## intermetallic Pd2Al3 (P-3m1, trigonal), rearranged defect that replaces one Al with C
r2SCAN + defect scattering theory results
remark: not checked against measurements; less reliable, as a host atom has left its site
residual resistivity in the dilute limit (averaged over directions): 40.8 μΩ cm per at.%
residual resistivity in the dilute limit (along a): 32.7 μΩ cm per at.%
residual resistivity in the dilute limit (along c): 57.0 μΩ cm per at.%

## niobium trialuminide (I4/mmm, tetragonal), vacancy-O pair (V_Al–O_i), Al vacancy on the 4d site, D0_22 structure
RPBE + defect scattering theory results
remark: not checked against measurements; only the initial slope, as a whole at.% may add far less
residual resistivity in the dilute limit (averaged over directions): 167 μΩ cm per at.%

## intermetallic CuAl (C2/m, monoclinic), Cl at a vacancy of Cu near Cu on Al's site, substituting one 2d Al atom, β = 125°
RPBE + defect scattering theory results
remark: not checked against measurements
residual resistivity in the dilute limit (averaged over directions): 25.5 μΩ cm per at.%